DFT results

Compound  Case  Functional  Remark  Result
(2×1)-reconstructed Si₀.₅Ge₀.₅(100) surface with each dimer atom terminated by one hydrogen atom  etch step H2O2(g) → H2O (near the surface, with no covalent bond to it) + O (on the site's neighbour Si and a further Si), with the surface's Si-Si parted (the first reaction of H2O2 near the Ge-Si back bond of (*Ge)(*Si)(*SiH)GeH), near the site: one Si that starts bonded to Si at 2.34, Si at 2.36, Si at 2.39 and Ge at 2.40 Å, 1.22 nm² cell  HSE06-D3(BJ)//r2SCAN+rVV10  its k-points omit Γ, so the gap may be too wide; one random arrangement of the alloy  calculated HOMO–LUMO gap of the thin slab before the step, including surface states 2.07 eV; energy of the highest occupied state of the initial slab, referenced to vacuum -5.26 eV; pre-reaction lowest unoccupied energy level of the slab with respect to vacuum -3.19 eV; calculated electronic gap of the thin slab model at the TS geometry, counting surface states 1.45 eV; calculated electronic gap of the thin slab model with surface-bound products, counting surface states 2.18 eV
Si(100)-(2×1), with one OH and one H on each dimer, and every OH on the same side of the row  reaction O-H* + O-SiH3* → (O)2SiH2* + H2 (later ligand exchange; following O-H* + SiH3(NiPr2) → O-SiH3* + HNiPr2; the grafted Si is bonded to one O of the surface), 1.18 nm² cell  r2SCAN+rVV10  its k-points omit Γ, so the gap may be too wide; may be largely strain  calculated HOMO–LUMO gap of the thin slab after reaction (including surface states, any gaseous by-product removed) 1.56 eV